First-principles data

* monoclinic hafnia, Li–Lu defect pair (Liᵢ–Lu_Hf), charge 0, atom: O with 1 Li at 1.81 Å, 2 Hf at 2.05 to 2.12 Å and 1 Lu at 2.21 Å, 1.8 Å from the defect: HSE06 ΔSCF on r²SCAN geometries (remark: such values missed their lab check) oxygen 1s core-electron binding energy minus its value at the same site in the defect-free lattice -0.05 eV, O 1s XPS chemical shift vs. the mean of all oxygen sites in the defect-free crystal -0.31 eV